DFT results

Compound & Symmetry & System & Functional & Specific surface energy [J/m²] \\
\hline
La$_3$HfBi$_5$ & P6$_3$/mcm & (10-10) surface plane, La termination above Bi & r²SCAN+rVV10 & 0.69 \\
Ba$_2$Mg(BO$_3$)$_2$ & R-3m & (01-18) surface plane, 2 O termination above B & r²SCAN & 0.65 \\
TiNb$_5$C$_5$ & C2/m & (010) surface plane, TiNb$_5$C$_5$ termination above TiNb$_5$C$_5$ & r²SCAN & 1.80 \\
MnGa$_3$ & P4$_2$/mnm & (001) surface plane, half a plane of Ga termination above half a plane of Ga and MnGa & r²SCAN & 1.20 \\